compound	method	C-H distance in the transition state (breaking bond) [Å]	magnitude of the transition state's imaginary frequency (rigid slab) [cm-1]	net Bader charge on the adsorbate in the transition state [e]	zero-point correction to the forward barrier [eV]
elementary step CH3CH2C* + * → CH3CHC* + H* on Ru(10-11)	rev-vdW-DF2	1.67	767	-0.57	-0.15